At the LDA on r²SCAN+rVV10 geometries level, a shorted capacitor of polar (Pca21) Hf0.5Zr0.5O2 (001) between Ti-ended TiN(111) electrodes (8 cation planes thick, ordered alloy, rock-salt TiN strained to fit the film, abrupt single-domain model, polarization counted from cubic fluorite, with 1/2 F added for each outermost cation at its top interface) (remark: not checked against measurements; sensitive to spin; such voltages were far off in lab checks, mostly with the wrong sign) shows a built-in voltage (Φ_Bn,top − Φ_Bn,bottom)/q at D = 0 of 0.08 V.